First-principles data

unsupported (101) nanosheet comprising 6 cationic layers of t-Hf0.5Zr0.5O2 (P42/nmc), indices on the 3.6×3.6×5.2 Å cell, Hf/Zr in alternate planes, no passivation, 1 Zn_Hf and 1 V_O per 45 Å² supercell, dopants directly beneath the surface cation layer by PBEsol on r2SCAN+rVV10 geometries (remark: the same calculation in r2SCAN+rVV10 missed its lab check; the doped film is only metastable; the doped film is only metastable with the dopants in the middle; includes a rearrangement of a face with the dopants in the middle) => segregation energy from the film's middle (negative if favorable) -0.952 eV per Zn
unsupported 6-cation-layer (100) slab cleaved from ferroelectric o-ZrO2 (Pca21), polar axis: c, supercell: 1×2 (51 Å²), surfaces: bare, defects per supercell: 1 Zn_Zr + 1 V_O, dopant position: second cation layer by r2SCAN on r2SCAN+rVV10 geometries (remark: the same calculation in r2SCAN+rVV10 missed its lab check; the doped film is only metastable with the dopants in the middle; includes a rearrangement of a face with the dopants in the middle) => segregation energy from the film's middle (negative if favorable) -0.632 eV per Zn
(100) slab in vacuum with 7 cation layers cleaved from bulk rock-salt MgO (space group Fm-3m), 3×3 cell, bare, 1 Zn_Mg per 79 Å² cell, dopants in the second cation layer by r2SCAN+rVV10 (remark: this method missed its lab check) => segregation energy from the film's middle (negative if favorable) -0.043 eV per Zn